## Ni3Al (trinickel aluminide) in Pm-3m, no. 221, Br bound to the Al vacancy
r2SCAN results
remark: not checked against measurements; run without spin, though r2SCAN would give the crystal moments; the small cell strains the interstitial, raising its energy
log10 of the vacancies per host atom needed to trap half of the Br (100 °C): -73.4
log10 of the vacancies per host atom needed to trap half of the Br (400 °C): -41.2
log10 of the vacancies per host atom needed to trap half of the Br (800 °C): -26.4

## Ta in Im-3m, Br trapped at a vacancy
r2SCAN+rVV10 on rescaled r2SCAN geometries results
remark: not checked against measurements
log10 of the vacancies per host atom needed to trap half of the Br (100 °C): -68.5
log10 of the vacancies per host atom needed to trap half of the Br (400 °C): -38.8
log10 of the vacancies per host atom needed to trap half of the Br (800 °C): -25.0

## CoAl (cobalt monoaluminide) in Pm-3m, no. 221, Br bound to the Co vacancy
RPBE on rescaled r2SCAN geometries results
remark: not checked against measurements; run without spin, though r2SCAN would give the crystal moments; the small cell strains the interstitial, raising its energy
log10 of the vacancies per host atom needed to trap half of the Br (100 °C): -64.3
log10 of the vacancies per host atom needed to trap half of the Br (400 °C): -35.6
log10 of the vacancies per host atom needed to trap half of the Br (800 °C): -22.4

## TiSi in Pnma, Br trapped at a vacancy of Ti
RPBE on rescaled r2SCAN geometries results
remark: not checked against measurements; the lowest interstitial has a host atom off its site, which may take a high barrier to reach; in the undisturbed crystal it would dissolve less, bind to vacancies more strongly and perhaps move faster; the small cell strains the interstitial, raising its energy
log10 of the vacancies per host atom needed to trap half of the Br (100 °C): -59.2
log10 of the vacancies per host atom needed to trap half of the Br (400 °C): -32.8
log10 of the vacancies per host atom needed to trap half of the Br (800 °C): -20.6